Calculated properties

Calculations on a C atom (in a molecule with no bond to the surface; bonded to 2 O and C) of intact adsorbed CF3COOH on OH-terminated amorphous SiO2 (4.1 OH nm⁻²) (coverage 0.69 per nm²) with r²SCAN ΔSCF on r²SCAN+rVV10 geometries (remark: not checked against measurements; one small patch, and a learned potential made the glass; the surface is metastable, as it has a lower form) yield a C 1s core-electron binding energy shift (ΔCEBE) relative to C bound to 2 O and C in an isolated CF3COOH molecule of -0.68 eV, a C 1s chemical shift in the initial-state approximation, referenced to carbon bonded to 2 O and one C in the free CF3COOH molecule of 0.33 eV and a final-state contribution to the C 1s core-level shift relative to C bonded to 2 O and C in gas-phase CF3COOH of -1.01 eV.